Crystal & Space group & Case & Method & Result & observed \\
\hline
MgIrO4 & P2/c & - & DFT (r2SCAN) & theoretical density 7.18 g/cm³; energy above the convex hull of competing phases 51 meV per atom; cohesion energy 4.82 eV/atom & - \\
PrIrP & I4$_{1}$md, #109 & - & DFT (r2SCAN) & theoretical density 9.97 g/cm³; energy above the convex hull of competing phases 58 meV per atom; electronic DOS g(E$_{F}$) 0.56 per eV per atom & - \\
Li$_{3}$FeCr$_{2}$O$_{6}$ & C2/m, #12 & - & DFT (r2SCAN) & theoretical density 4.36 g/cm³; energy above the convex hull of competing phases 9 meV per atom; cohesion energy 5.03 eV/atom & - \\
Na3PS4 & I-43m & no spin & r2SCAN+rVV10 & theoretical density 2.29 g/cm³; cohesion energy 3.46 eV/atom & Na3PS4 (cubic, I-43m): density 2.2 g/cm³ (approximate value) \\